Simulation summary

Compound	Method	Result
Si(0)-Si(III)-O hop of P at a rough interface between (001)-oriented silicon and SiO2 (entry 2, 2.27 Å Si-Si bond, 124° Si-O-Si angle, system charge +1)	PET-MAD (a learned potential)	formation energy referenced to the atom in crystalline Si and the host in the same charge state 2.84 eV; net energy change on hopping 2.55 eV
Ru(10-12) GB with C_Ru at the expanded site	PET-MAD (a learned potential)	segregation energy per point defect 1.22 eV; excess volume ΔV/A 1.20 Å
a Σ7(123) grain boundary in Mo with C in hole 1, in a 2-fold cell	PET-MAD (a learned potential)	segregation energy per point defect -1.69 eV; boundary energy γ 1.01 J m-2; excess volume ΔV/A 0.246 Å
O/Cu(111) at +3% strain	the mean of r²SCAN and BEEF-vdW	adsorption energy of oxygen at a coverage of 1/4 ML -1.69 eV; differential O adsorption energy from 1/4 to 1/2 ML -0.477 eV; oxygen adsorption energy for the coverage step from 1/2 to 1 ML 1.13 eV; work function change at 1/4 ML 1 eV; perpendicular O vibrational frequency at 1/4 ML 427 cm^-1; energy to exchange the top two layers with adsorbed oxygen 0.00 eV/atom
substitutional In on Si site 1 (4 Ti and 3 Si neighbors) in layer 1 of the a-Ti0.50Si0.50/Si interface (sample 3)	r²SCAN (VASP, relaxed, spin orbit: False)	segregation energy E_seg from the bulk -1.02 eV; electron injection barrier shift 0.130 eV; volume change on adding the dopant 9.11 Å3
O/Pd(111) at -3% strain	r²SCAN (our DFT code, four layers)	adsorption energy of oxygen at a coverage of 1/4 ML -1.33 eV; differential O adsorption energy from 1/4 to 1/2 ML -0.45 eV; oxygen adsorption energy for the coverage step from 1/2 to 1 ML 1.04 eV; work function change at 1/4 ML 0.52 eV; perpendicular O vibrational frequency at 1/4 ML 494 cm^-1
O2 on Rh(111) at -2% strain, with oxygen at 1/2 ML	PET-MAD (a learned potential)	O2 dissociation barrier 0.00 eV; energy change on dissociative chemisorption of O2 -2.69 eV
Si hopping along C(for Si³⁺)-O-Si⁴⁺ at a Si(001)/SiO2 interface, model A (across 5: Si-O-Si 134°)	PET-MAD (a learned potential)	form. energy w.r.t. the atom in c-Si 1.65 eV; net energy change on hopping 1.55 eV
Σ17(223) grain boundary in Ir with C in hole 1 and H in hole 2 and P for its tight atom	PET-MAD (a learned potential)	segregation energy per point defect -0.725 eV; boundary energy γ 0.0447 J m-2; excess volume ΔV/A 0.739 Å
Al substituting for Ge in plane 1 at the interface of amorphous Ti0.33(Si,Ge)0.67 on Si0.5Ge0.5 (site 3, with 2 Ti, 1 Ge and 2 Si neighbors, sample 3)	HSE06+SOC	segregation energy E_seg from the bulk -0.784 eV; electron injection barrier shift 0.280 eV
O hopping along Si³⁺-O-Si⁴⁺ at a Si(001)/SiO2 interface, model B (across 25: Si-O-Si 153°) at +7.5% strain	PET-MAD (a learned potential)	net energy change on hopping 0.000122 eV; migration barrier 1.90 eV
C hopping along C(for Si³⁺)-C(for O)-C(for Si⁴⁺) at a Si(111)/SiO2 interface, model A (across 40: Si-O-Si 159°) at -1.0% strain	PET-MAD (a learned potential)	net energy change on hopping 0.000 eV; migration barrier 3.74 eV
Pb hopping along Si⁰-Si²⁺-O at a rough Si(001)/SiO2 interface (entry 7: Si-Si 2.40 Å, Si-O-Si 132°) at +4.0% strain	PET-MAD (a learned potential)	form. energy w.r.t. the atom in c-Si 2.89 eV; net energy change on hopping -2.39 eV
oxidative addition of the H3Ge–OH bond to AlF	CCSD(T) (PySCF, jul-cc-pV(D+d)Z)	well depth of the reactant complex 42.84 kJ/mol; activation barrier for insertion 19.59 kJ/mol; energy of reaction -175.94 kJ/mol
O adsorbed on monolayer Cu on Ni(111) under -2.5% strain	PET-MAD (a learned potential)	adsorption energy of oxygen at a coverage of 1/4 ML -2.30 eV; differential O adsorption energy from 1/4 to 1/2 ML -0.684 eV; oxygen adsorption energy for the coverage step from 1/2 to 1 ML 1.11 eV; perpendicular O vibrational frequency at 1/4 ML 530 cm^-1
oxygen on V(110)	r²SCAN (VASP)	adsorption energy of oxygen at a coverage of 1/4 ML -5.54 eV; differential O adsorption energy from 1/4 to 1/2 ML -4.82 eV; oxygen adsorption energy for the coverage step from 1/2 to 1 ML -3.77 eV; perpendicular O vibrational frequency at 1/4 ML 522 cm^-1